Compound	Space group	System	Theory	Remark	Result
IrCl adsorbed on Ir(111) precovered with 7.8 CO per nm²	-	1.03 nm² cell	optB88-vdW//rev-vdW-DF2	the same calculation in rev-vdW-DF2 missed its lab check on clean surfaces; the layer rearranges into a higher form than its reference, and a lower one may exist	formation energy with Ir(s), HCl(g) and H2(g) as reference states 0.55 eV; shift in adsorption energy vs. the clean surface (positive if weaker) 0.65 eV
OH-bearing a-SiO2 + 1.4 HCl(ads)/nm² in a rearranged geometry	-	reaction HCl(g) → HCl(surface, split or whole), lateral cell area of 1.45 nm²	(RPA+rSE)@PBEsol//r²SCAN+rVV10	not checked against measurements; a rebuilt layer, which a real surface needn't reach; one patch of a glass that a learned potential made	cumulative average reaction energy up to this coverage, starting from zero -0.58 eV
gaseous NEt⁺	-	doublet, rearranged, cation of: ethylnitrene	ωB97X-D3(BJ)	-	zero-point vibrational energy 1.790 eV; lowest harmonic frequency 131 1/cm; largest harmonic wavenumber 3182 1/cm
C	Fd-3m	ordered alloy with Ga on 1 of 16 C sites, neutral C15Ga cell of symmetry F-43m, in shear on (111) along [11-2], other stresses relaxed	RPBE	-	true (Cauchy) shear stress when sheared by 21% 47.5 GPa; true (Cauchy) shear stress when sheared by 21.9% 47.6 GPa; true (Cauchy) shear stress when sheared by 22.4% 47.6 GPa; true (Cauchy) shear stress when sheared by 22.8% 47.4 GPa; true (Cauchy) shear stress when sheared by 23.2% 46.3 GPa
amorphous indium-gallium oxide (3:1 In:Ga)	-	O atom (bonded to 3 In and 1 Ga; 1.64 Å from the defect) at an O vacancy (charge +2; the missing O was bonded to 4 In and 1 Ga; nearest metals Ga at 2.2 Å, In at 2.2 Å, In at 2.4 Å, In at 2.5 Å and In at 2.6 Å)	r²SCAN	not checked against measurements; a learned potential made the glass; includes a lasting rearrangement of the glass; without the cell's charged background, about 0.2 eV higher per unit of positive charge; with the core hole its sign may differ	O 1s binding energy shift in the initial-state approximation, relative to the O mean in the pristine film 0.40 eV; initial-state O 1s core-level binding energy shift relative to the same atom in the defect-free structure 0.41 eV
clean RuAl(110) slab	-	surface Ru atom (bonded to 6 Al and 4 Ru, and to Br of the adsorbate; 0.1 Å above the adsorbate-free surface's top heavy atom) beside intact adsorbed HBr, 1.00 nm⁻² coverage	RPBE ΔSCF on r²SCAN+rVV10 geometries	its lab check passed, but had no case like this; its calibration, in a metal, may not carry over; at best metastable, as a reacted form is lower	Ru 3d5/2 core-level binding energy relative to E_F (calibrated against one experimental peak) 278.77 eV
c-CH(CH2CH3)CH2CH2CH2CH2/Rh(111)	-	-	detailed balance with unit sticking on r²SCAN+rVV10//rev-vdW-DF2	the same calculation in rev-vdW-DF2 missed its lab check on binding energies; the slab's lower magnetic state isn't used	log10 of the desorption rate constant in s⁻¹ at 200 °C 4.8; log10 of the desorption rate constant in s⁻¹ at 300 °C 6.9; log10 of the desorption rate constant in s⁻¹ at 400 °C 8.4
the aqueous cleavage of the Si-O bond of SiF-O at a corner of the cube Si8O12, whose other corners bear H (a cluster model of SiO2) by H3PO4	-	3 further explicit waters, etchant at 1 mol/L, associative path	r²SCAN-D4/SMD//B3LYP-D4	this method missed its lab check	ΔG of the reactant complex vs. separated reactants (25 °C) 24.4 kJ mol⁻¹; ΔG of TS1 for Si-O bond formation at 25 °C with respect to the separate reactants 53.9 kJ mol⁻¹; Gibbs free energy of the intermediate (adduct) relative to the separated reactants at 25 °C 21.4 kJ mol⁻¹; Gibbs free energy of TS2 (Si–O bond cleavage with H transfer) relative to the separated reactants at 25 °C 65.5 kJ mol⁻¹; Gibbs free energy of the product complex relative to the separated reactants at 25 °C 11.1 kJ mol⁻¹
Ru_1 on Au(100)	-	-	transition-state theory on RPBE with r²SCAN+rVV10's prefactor	the same calculation in r2SCAN+rVV10 missed its lab check on barriers; the adatom is metastable, as it's lower once it enters or rearranges the surface; the prefactor is assumed, and may be tenfold off; only a scale, as the barrier is under 3 kT	adatom-surface atom exchange rate per path at 400 °C 2.9e+11 s⁻¹
gallium(III) nitride	-	nitrogen–gallium divacancy, total magnetic moment 2 μB for q = +2 and 1 μB for q = +1	HISS	-	configuration coordinate displacement ΔQ for the +2/+1 transition 1.87 amu^½ Å; max. atomic displacement, +2/+1 0.13 angstrom
amorphous In-Ga-Zn-O (In:Ga:Zn = 3:1:1)	-	O atom (bonded to 3 In and 1 Ga; 3.15 Å from the defect) at an O vacancy (charge +2; the missing O was bonded to 2 In and 1 Ga; nearest metals Ga at 1.9 Å, In at 2.2 Å, In at 2.2 Å, In at 3.4 Å and In at 3.8 Å)	r²SCAN	not checked against measurements; a learned potential made the glass; includes a lasting rearrangement of the glass; without the cell's charged background, about 0.2 eV higher per unit of positive charge; with the core hole its sign may differ	O 1s binding energy shift in the initial-state approximation, relative to the O mean in the pristine film 0.13 eV; initial-state O 1s core-level binding energy shift relative to the same atom in the defect-free structure 0.25 eV
8-layer stack of BN in Ab Bc Ca Ab Bc Ca Ab Bc stacking	-	stacking notation starts at the bottom, capitals mark anions	r²SCAN+rVV10	not checked against measurements	difference in mean electrostatic potential at the atomic sites (layer 2 minus layer 1, counted from the bottom) 143.5 mV; transferred electron density Δn from layer 1 (lower) to layer 2 (upper) -3.27 ×10¹² cm⁻²; difference in mean electrostatic potential at the atomic sites (layer 3 minus layer 2, counted from the bottom) 127.0 mV; transferred electron density Δn from layer 2 (lower) to layer 3 (upper) -3.22 ×10¹² cm⁻²; difference in mean electrostatic potential at the atomic sites (layer 4 minus layer 3, counted from the bottom) 126.2 mV; transferred electron density Δn from layer 3 (lower) to layer 4 (upper) -3.24 ×10¹² cm⁻²
(0001)-oriented wurtzite GaN between short-circuited hafnium-terminated HfN(111) electrodes	-	8 cation planes thick, rock-salt HfN strained to fit the film, single domain, planes counted from the interface that the polarization points away from	r²SCAN+rVV10	not checked against measurements; an interface reacted	layer-resolved density of states at E_F for cation layer 7 0.056 per eV per cation; layer-resolved density of states at E_F for cation layer 8 0.15 per eV per cation
a-Al2O3/a-InGaZn4O7 interface with a nearby oxygen vacancy	-	5.1 Å into the amorphous Al2O3 from interface 2, total charge +1, reaction: H in the O vacancy → the vacancy + H on a nearby anion	r²SCAN	one path at one site in one model; may include a change elsewhere in the stack; only H's modes are counted; not checked against measurements	ΔE_ZPE‡ (forward, H) -0.083 eV; change in forward barrier height due to zero-point energy, deuterated -0.059 eV; zero-point shift of the backward barrier, protium -0.164 eV; zero-point contribution to the barrier of the back reaction with deuterium -0.116 eV; zero-point energy contribution to ΔE of reaction, with hydrogen 0.080 eV; difference in zero-point energy between products and reactants, with deuterium 0.057 eV
Ru(0001)-(2×2) with 0.25 ML of O in hcp sites	-	surface Ru atom (bonded to 9 Ru, and to Cl of the adsorbate; 1.2 Å below the adsorbate-free surface's top heavy atom) beside intact adsorbed SiCl2, 0.99 nm⁻² coverage	RPBE ΔSCF on r²SCAN+rVV10 geometries	its lab check passed, but had no case like this; a bond of the surface opens	Ru 3d5/2 core-level binding energy relative to E_F (calibrated against one experimental peak) 279.70 eV; ΔE_B(Ru 3d5/2) relative to the substrate line -0.29 eV
bare amorphous InGaZnO4	-	Cl atom (in BCl2; bonded to B, and to Zn of the surface) of reacted BCl3 (split into BCl2 (on O and Zn) and Cl (on Ga)), coverage 0.86 per nm²	r²SCAN ΔSCF on r²SCAN+rVV10 geometries	not checked against measurements; one small patch, and a learned potential made the glass; other products may be lower	Cl 2p3/2 CLS vs. B-bonded Cl in gas-phase BCl3 -0.81 eV; initial-state contribution to the Cl 2p3/2 core-level shift relative to Cl bonded to B in gas-phase BCl3 0.72 eV; screening contribution to the Cl 2p3/2 binding energy shift with respect to Cl bound to B in gaseous BCl3 -1.53 eV